Calculated properties

r2SCAN run on SrGa12O19 (P63mc) finished: density = 6.14 g/cm³, energy above competing phases = -3 meV/atom, cohesive energy = 4.98 eV/atom
r2SCAN with independent particles and HSE06's gap run on HP-Bi2O3 finished: spread of the onset of absorption between polarisations = 0.42 eV, electronic permittivity by independent particles = 5.87, limiting solar efficiency of a film 500 nm thick = 5.8 %, absorption coefficient at 589 nm = 0.00 per μm
r2SCAN run on Rb2BaO2 (Pbcn), temperature: 300 finished: lattice thermal conductivity along c at 300 K by the Boltzmann equation in r2SCAN = 0.98 W/(m K)
r2SCAN+U run on Rb2VO3 (Cmcm) (remark: the magnetic order is undecided) finished: largest atomic moment = 0.75 μB, magnetisation = 0.11 T, lead of parallel spins over the best other order = 0.0 meV per magnetic atom
Meep, on r2SCAN+rVV10 with the gap of HSE06 run on LiSbTe2 (R-3m) finished: wire-grid extinction ratio at 193 nm = 3.4 dB, wire-grid transmittance at 193 nm = 16 %
r2SCAN run on LuYGa6 (P6_3/mmc, No. 194) finished: ratio of the second-greatest to the greatest of the three principal plasma energies = 0.86, share of sunlight that a flat surface absorbs = 28 %, transmittance of daylight through a film 200 nm thick = 0.00 %, plasmonic quality −ε1/ε2 at 555 nm = 0.70, reflectance at 555 nm = 73 %, contrast of the reflectance between polarisations at 555 nm = 3 points
r2SCAN run on Tm2Sc3S6 (C2/m, No. 12) (remark: 4f moments left out) finished: net moment = 0.00 μB/atom
r2SCAN+rVV10 run on Tl2Cu3GaSe4 (C222, No. 21) finished: energy of formation = -0.38 eV/atom
r2SCAN run on YTaCo4B4 (P4/mmm, No. 123) finished: computed band gap = 0.00 eV
PBEsol run on ScTi3N4 (R-3m, No. 166) finished: density = 5.25 g/cm³, energy above competing phases = 3 meV/atom, states at Fermi level = 0.33 per eV per atom
r2SCAN+rVV10 run on K2As2P (Fmmm, No. 69) finished: computed band gap = 0.66 eV
r2SCAN+U run on Cu3SiO4 (Cccm, No. 66) finished: energy of formation = -1.52 eV/atom
r2SCAN run on LiNd2S3 (C2/m, No. 12), (131) surface finished: work function = 2.69 eV
r2SCAN run on InTe (Fm-3m, No. 225) finished: shear modulus = 15 GPa, Young's modulus = 41 GPa
HSE06+D3 run on BiAsSe3 (Pnma, No. 62) finished: volume = 24.7 Å³/atom
phonons alone in r2SCAN, at 300 K run on Nd5Mg (R32, No. 155) finished: mean free path of electrons at 300 K in r2SCAN = 1.6 nm
r2SCAN run on CdAl4Sb4S (R3m, No. 160) finished: lattice thermal conductivity along a at 300 K by the Boltzmann equation in r2SCAN = 15.04 W/(m K), lattice thermal conductivity along b at 300 K by the Boltzmann equation in r2SCAN = 15.04 W/(m K), lattice thermal conductivity along c at 300 K by the Boltzmann equation in r2SCAN = 7.91 W/(m K), free path beyond which half of the heat is carried at 300 K by the Boltzmann equation in r2SCAN = 95.2 nm, mean lattice thermal conductivity with one isotope of each element at 300 K by the Boltzmann equation in r2SCAN = 12.96 W/(m K), share of the heat-carrying phonons' scattering that is by four-phonon collisions at 300 K by the Boltzmann equation in r2SCAN = 19.1 %
r2SCAN run on Zr8O3N (P2/m, No. 10), (101) surface finished: surface energy = 1.97 J/m2
r2SCAN run on pyrite-type ZnSe2 (Pa-3) finished: energy of formation = -0.43 eV/atom
r2SCAN, with independent particles run on Nd2Rh2Pd4B (P4/mmm, No. 123) finished: film's extinction coefficient k at 365 nm = 2.77, film's refractive index n at 365 nm = 2.82
r2SCAN+rVV10 run on NdScSi (I4/mmm, No. 139) finished: mean ε2 of the transitions between bands from 800 to 2500 nm = 18.3, mean absorption of a small sphere in water from 700 to 1350 nm = 4.6 μm² per μm³, mean absorption of a small sphere in water from 400 to 700 nm = 16.5 μm² per μm³
HSE06 run on Na2PdS2 (Cmc2_1, No. 36) finished: computed least direct gap = 2.60 eV
Boltzmann equation in r2SCAN+rVV10, with Hg's mass set to 112.4 run on HgCdTe2 (R3m, No. 160), temperature: 300, mass of: Hg, mass: 112.4 finished: share of the lattice thermal conductivity that is tunnelling between modes at 300 K by the Boltzmann equation in r2SCAN, with one element's mass changed = 7.00 %, share of the heat-carrying phonons' scattering that is by four-phonon collisions at 300 K by the Boltzmann equation in r2SCAN, with one element's mass changed = 46.0 %, free path beyond which half of the heat is carried at 300 K by the Boltzmann equation in r2SCAN, with one element's mass changed = 21.9 nm, lattice thermal conductivity along a at 300 K by the Boltzmann equation in r2SCAN, with one element's mass changed = 1.36 W/(m K), lattice thermal conductivity along b at 300 K by the Boltzmann equation in r2SCAN, with one element's mass changed = 1.36 W/(m K), lattice thermal conductivity along c at 300 K by the Boltzmann equation in r2SCAN, with one element's mass changed = 1.39 W/(m K)
r2SCAN run on Hf2TiN (P6_3/mmc, No. 194) finished: density = 10.76 g/cm³, energy above competing phases = 146 meV/atom, cohesive energy = 6.49 eV/atom, states at Fermi level = 0.83 per eV per atom
AMSET without the carriers' screening of phonons (r2SCAN's bands fitted to HSE06's, with spin-orbit coupling) run on Al2SiTe (I-42d) finished: share of polar phonons in the pure crystal's scattering of electrons at 900 K = 86 %, ratio of the best axis's peak power factor with electrons at 900 K by AMSET to the worst axis's at that doping = 2.1, peak power factor with electrons at 900 K by AMSET along the best axis = 47.4 μW/(cm K²), conductivity with 10¹⁹ electrons per cm³ at 900 K by AMSET = 59 S/cm, mobility with 10¹⁹ electrons per cm³ at 900 K by AMSET = 37 cm²/(V s)
r2SCAN run on Ca2BeN2 (C2/m, No. 12) finished: shear modulus = 36 GPa, Young's modulus = 93 GPa
r2SCAN run on monoclinic ZrO2 (P2_1/c, No. 14), (111) surface finished: surface energy = 1.35 J/m2; vs observed: ZrO2 (monoclinic, P21/c): mean surface energy 1.9 J/m² (surface enthalpy, derived from experimental data)
phonons alone in r2SCAN, at 300 K run on Zr3TaC3N (R3m, No. 160) finished: mean free path of electrons at 300 K in r2SCAN = 6.2 nm
HSE06 run on YSbTe (Pnma, No. 62) finished: computed band gap = 0.49 eV
r2SCAN+U run on Ti2VO5 (Cmcm, No. 63) finished: density = 4.06 g/cm³, energy above competing phases = 32 meV/atom, states at Fermi level = 0.21 per eV per atom
r2SCAN+rVV10 run on orthorhombic Bi2Se3 (Pnma, No. 62) finished: free path beyond which half of the heat is carried at 300 K by the Boltzmann equation in r2SCAN = 14.7 nm, mean lattice thermal conductivity with one isotope of each element at 300 K by the Boltzmann equation in r2SCAN = 0.92 W/(m K), share of the heat-carrying phonons' scattering that is by four-phonon collisions at 300 K by the Boltzmann equation in r2SCAN = 8.0 %, lattice thermal conductivity in its best direction at 300 K by the Boltzmann equation in r2SCAN = 1.45 W/(m K)
r2SCAN run on Mg2GaSbN4 (Pc, No. 7) (remark: without LO-TO splitting) finished: top optical phonon = 726 cm-1